## scheelite-type barium tungstate, element: O
PBEsol results
remark: with PBEsol standing in
largest span of ¹⁷O's shielding: 320 ppm